First-principles data

AlN, substitutional Gd impurity at the Al site, neutral, 1e20 defects/cm³, averaged over directions by r2SCAN + T-matrix and Boltzmann transport (remark: this method missed its lab check) -> lattice thermal conductivity at 300 K (with only the defect's mass change) 127 W/(m K), lattice thermal conductivity at 300 K (with only the defect's force-constant change) 174 W/(m K)
GaP, substitutional N impurity at the P site, neutral by r2SCAN + T-matrix and Boltzmann transport (remark: this method missed its lab check) -> lattice thermal conductivity at 300 K (1e17 defects/cm³) 104 W/(m K), lattice thermal conductivity at 300 K (1e18 defects/cm³) 103 W/(m K), lattice thermal conductivity at 300 K (1e19 defects/cm³) 100 W/(m K), lattice thermal conductivity at 300 K (1e20 defects/cm³) 79.7 W/(m K), lattice thermal conductivity at 300 K (1e21 defects/cm³) 40.7 W/(m K)
4H-SiC (space group P63mc), Zn on C's site, 4H polytype, hexagonal (h) C site, neutral, 2 unpaired electrons, averaged over directions by PBEsol (partly with r2SCAN force constants) + T-matrix and Boltzmann transport (remark: the same calculation in r2SCAN missed its lab check; leaves out scattering by the defect's spin or reorientation; may not be converged in the phonon mesh; rough, as it's largely extrapolated to long waves; from a small supercell, whose images affect the defect strongly; sensitive to a small gap between the defect's levels) -> lattice thermal conductivity at 300 K (1e21 defects/cm³) 39.6 W/(m K)
alpha-Al2O3 (space group R-3c), substitutional Mo impurity at the Al site, neutral, 3 unpaired electrons, averaged over directions by r2SCAN + T-matrix and Boltzmann transport (remark: this method missed its lab check; leaves out scattering by the defect's spin or reorientation) -> lattice thermal conductivity at 300 K (1e17 defects/cm³) 39.5 W/(m K), lattice thermal conductivity at 300 K (1e18 defects/cm³) 39.4 W/(m K), lattice thermal conductivity at 300 K (1e19 defects/cm³) 38.0 W/(m K), lattice thermal conductivity at 300 K (1e20 defects/cm³) 30.5 W/(m K), lattice thermal conductivity at 300 K (1e21 defects/cm³) 16.1 W/(m K)
cubic diamond (C), H on a lattice site, charge -1, 2 unpaired electrons, H relaxed off the site, no free-carrier scattering, 1e20 defects/cm³ by PBEsol (partly with r2SCAN force constants) + T-matrix and Boltzmann transport (remark: the same calculation in r2SCAN missed its lab check on dopants that give free carriers; leaves out scattering by the defect's spin or reorientation; from a small supercell, whose images affect the defect strongly) -> lattice thermal conductivity at 300 K (with only the defect's mass change) 1650 W/(m K), lattice thermal conductivity at 300 K (with only the defect's force-constant change) 724 W/(m K)
GaN, substitutional As impurity at the N site, charge +1, 1 unpaired electron, no free-carrier scattering, 1e20 defects/cm³, averaged over directions by PBEsol (partly with r2SCAN force constants) + T-matrix and Boltzmann transport (remark: the same calculation in r2SCAN missed its lab check on dopants that give free carriers; leaves out scattering by the defect's spin or reorientation; rough, as its electronic state depends on the k-points; sensitive to a small gap between the defect's levels) -> lattice thermal conductivity at 300 K (with only the defect's mass change) 161 W/(m K)
zinc-blende Ge0.5Si0.5 (space group F-43m), substitutional Nb impurity at the Ge site, ordered model, charge -1, 2 unpaired electrons, no free-carrier scattering by r2SCAN + T-matrix and Boltzmann transport (remark: this method missed its lab check on dopants that give free carriers; leaves out scattering by the defect's spin or reorientation; the real, disordered material conducts heat much less well) -> lattice thermal conductivity at 300 K (1e17 defects/cm³) 127 W/(m K), lattice thermal conductivity at 300 K (1e18 defects/cm³) 123 W/(m K), lattice thermal conductivity at 300 K (1e19 defects/cm³) 98.8 W/(m K), lattice thermal conductivity at 300 K (1e20 defects/cm³) 49.3 W/(m K), lattice thermal conductivity at 300 K (1e21 defects/cm³) 17.6 W/(m K)
zinc-blende GaAs (space group F-43m), interstitial Zn, charge +2, no free-carrier scattering, 1e20 defects/cm³ by HSE06 (partly with r2SCAN force constants) + T-matrix and Boltzmann transport (remark: the same calculation in r2SCAN missed its lab check on dopants that give free carriers; the defect's scattering is probably a little low) -> lattice thermal conductivity at 300 K (free paths limited by boundaries to 20 nm) 5.41 W/(m K), lattice thermal conductivity at 300 K (free paths limited by boundaries to 100 nm) 10.3 W/(m K), lattice thermal conductivity at 300 K (free paths limited by boundaries to 1000 nm) 17.7 W/(m K)